At the GGA-PBEsol level, Pd₂NiGa (space group P4/mmm) shows a longitudinal speed of sound in a polycrystal of 5.040 km/s, a transverse speed of sound in a polycrystal of 2.387 km/s and an elastic Debye temperature of 337.5 K.
At the GGA-PBEsol level, Mo2WH3 (space group Cmcm) shows a longitudinal speed of sound in a polycrystal of 6.477 km/s, a transverse speed of sound in a polycrystal of 3.674 km/s and an elastic Debye temperature of 593.1 K.
According to r²SCAN, Cd₆S₂TeSe₃ (space group Cm) has a longitudinal speed of sound in a polycrystal of 3.679 km/s, a transverse speed of sound in a polycrystal of 1.706 km/s and an elastic Debye temperature of 186.9 K.
At the GGA-PBEsol level, antiperovskite Y3TlC (space group Pm-3m) shows a longitudinal speed of sound in a polycrystal of 4.987 km/s, a transverse speed of sound in a polycrystal of 3.110 km/s and an elastic Debye temperature of 359.0 K.
At the PET-OMat-S (machine-learned potential) level, Ti2WRu (space group Fm-3m) shows a longitudinal speed of sound in a polycrystal of 5.013 km/s, a transverse speed of sound in a polycrystal of 2.247 km/s and an elastic Debye temperature of 304.0 K.
At the LDA level, Nb₆RuIr (space group Pm3̄) shows a longitudinal speed of sound in a polycrystal of 5.858 km/s, a transverse speed of sound in a polycrystal of 3.009 km/s and an elastic Debye temperature of 396.1 K.
At the GGA-PBEsol level, TaReMoP₃ (space group Cm) shows a longitudinal speed of sound in a polycrystal of 6.263 km/s, a transverse speed of sound in a polycrystal of 3.546 km/s and an elastic Debye temperature of 482.6 K.
At the SevenNet-0 (machine-learned potential) level, Nb2Ru6B (space group Fm-3m) shows a longitudinal speed of sound in a polycrystal of 5.229 km/s, a transverse speed of sound in a polycrystal of 1.920 km/s and an elastic Debye temperature of 268.7 K.
According to r²SCAN, Ba₂Pd₂Si₃Ge₃ (space group C2) has a longitudinal speed of sound in a polycrystal of 4.692 km/s, a transverse speed of sound in a polycrystal of 2.634 km/s and an elastic Debye temperature of 317.3 K.
According to GGA-PBEsol, HfRuTe (space group F4̄3m) has a longitudinal speed of sound in a polycrystal of 4.709 km/s, a transverse speed of sound in a polycrystal of 2.424 km/s and an elastic Debye temperature of 296.4 K.
According to PET-MAD-S 1.6 (machine-learned potential), ZnSc2O4 (space group Fd-3m) has a longitudinal speed of sound in a polycrystal of 7.835 km/s, a transverse speed of sound in a polycrystal of 4.269 km/s and an elastic Debye temperature of 622.0 K.
According to HSE06, TiNbAl2 (space group Pmn21) has a longitudinal speed of sound in a polycrystal of 7.137 km/s, a transverse speed of sound in a polycrystal of 4.106 km/s and an elastic Debye temperature of 536.2 K.
According to GGA-PBEsol, In2AlGaN3Sb (space group Pm) has a longitudinal speed of sound in a polycrystal of 5.076 km/s, a transverse speed of sound in a polycrystal of 2.557 km/s and an elastic Debye temperature of 333.6 K.
According to GGA-PBEsol, ordered AlAs₀.₄Sb₀.₆ (space group Imm2) has a longitudinal speed of sound in a polycrystal of 5.031 km/s, a transverse speed of sound in a polycrystal of 2.823 km/s and an elastic Debye temperature of 313.8 K.
According to PET-OMAD-S (machine-learned potential), LiInCu₄ (space group F4̄3m) has a longitudinal speed of sound in a polycrystal of 4.401 km/s, a transverse speed of sound in a polycrystal of 2.220 km/s and an elastic Debye temperature of 310.2 K.
According to SevenNet-l3i5 (machine-learned potential), TiV3CN3 (space group Pm-3m) has a longitudinal speed of sound in a polycrystal of 8.251 km/s, a transverse speed of sound in a polycrystal of 3.869 km/s and an elastic Debye temperature of 625.7 K.